Crystal, Space group, System, Method, Remark, Result
CuTl2PbN6O12, "Fmmm, orthorhombic", "neutral copper on the thallium site, calculated in a cell of 44 atoms", PBEsol, doubtful, density of states within about 0.4 eV of the Fermi level 0.175 states/eV per atom; net spin moment of the cell 1.977 μB
Ti4TaAl2C3, "R3m, rhombohedral", -, HSE06, -, density of states within about 0.4 eV of the Fermi level 0.255 states/eV per atom